Crystal	Symmetry	System	Theory	Remark	Result
YAl3 (yttrium trialuminide)	#166	-	DFT (PBEsol)	-	atomic volume 19 Å³/atom
Pb4P2IBr	P2/m	-	LC-ωPBE	-	calculated min. direct gap 3.396 eV
Cd2OS	#8	-	DFT-LDA	-	calculated band gap 0.0 eV
Au2AgNiIn2	P-4m2	-	PET-OMat-S (machine-learned potential)	without LO-TO splitting	highest optical phonon frequency at Γ 161 1/cm
Sc4HfTiIr6	#12	-0.5% (100) biaxial strain	DFT (PBEsol)	-	lowest optical phonon frequency at Γ (imaginary shown as negative) 68.32 1/cm
CsCl-type cobalt monosilicide	#221	-	DFT-LDA	-	atomic volume 10 Å³/atom
Sc6CoNi3Zn2	I4mm	-	HSE06 hybrid DFT	-	atomic volume 17 Å³/atom
Al3PAs2	#119	under an applied pressure of 1 GPa	PET-OMat-S (machine-learned potential)	-	atomic volume 22 Å³/atom
GaMoO4F	#129	under an applied pressure of 8 GPa	SOGGA	-	atomic volume 12 Å³/atom
Cs2KRhH6	#225	-	MACE-MPA-0 (machine-learned potential)	-	atomic volume 17 Å³/atom
Rh3PtAl4	#47	under an applied pressure of 3 GPa	r2SCAN meta-GGA	-	first-shell Al bond distance (max.) 3.177 Å; ΔV/V -1.373 %
Ga4CO4	#82	-	DFT (PBEsol)	-	low-frequency dielectric constant 8